DFT results

At the transition-state theory on optB88-vdW//r2SCAN+rVV10 (no better than guessing on published processes) level, the initial uptake of MoO2Cl2 with no inhibitor on Ge(100)-(2×1), with one H on each dimer atom versus amorphous HfO2 with 6.7 OH per nm² (precursor at 10 Pa) (remark: r2SCAN+rVV10 missed its lab check on sticking probabilities; first steps on ideal surfaces, not a film's selectivity; one patch of a glass that a learned potential made; the limits are for a further step that takes 1 s or no time; this approach missed its lab check on selectivity) shows a lower limit of the log10 uptake rate ratio (H-terminated Ge/HfO2) at 250 °C of -9.8, a lower limit of the log10 uptake rate ratio (H-terminated Ge/HfO2) at 400 °C of -8.4, a lower limit of the log10 uptake rate ratio (H-terminated Ge/HfO2) at 550 °C of -7.4, an upper-bound log10 relative uptake rate on H-passivated Ge with respect to HfO2 at 250 °C of -7.0, an upper-bound log10 relative uptake rate on H-passivated Ge with respect to HfO2 at 400 °C of -6.3 and an upper-bound log10 relative uptake rate on H-passivated Ge with respect to HfO2 at 550 °C of -5.8.